First-principles data

Task: estimate the DFT-r2SCAN result for SrPtPb in P2_13, no. 198.
Answer: enthalpy of formation -0.7 eV atom⁻¹

Q: What does DFT-PBEsol give for Li2GeTe3 in P1, no. 1?
A: The enthalpy of formation is -0.5 eV atom⁻¹.

Q: What does r2SCAN+D3(BJ) give for BiSbS3 in C2/m, no. 12?
A: The enthalpy of formation is -0.4 eV atom⁻¹.

Q: What does DFT-r2SCAN give for CdZn4S3Te2 in Imm2, no. 44?
A: The electron effective mass is 0.15 m_e.

Q: What does mBEEF give for BaSrMgGa2As4 in Cm, no. 8 (remark: doubtful: it includes the strain energy of another functional's geometry)?
A: The enthalpy of formation is -0.8 eV atom⁻¹.

Q: What does DFT-HSE06 give for γ-TiCu in P4/nmm (+1.5% shear strain between [001] and [100])?
A: The theoretical electronic band gap is 0.0 eV.

Q: What does DFT-r2SCAN give for Be2AlGaSi2P6 in P1, no. 1?
A: The hole effective mass (harmonic mean over directions) is 0.393 m_e.

Task: estimate the vdW-DF-C09 result for CaMnF6 in Fm-3m, no. 225.
Answer: enthalpy of formation -3.1 eV atom⁻¹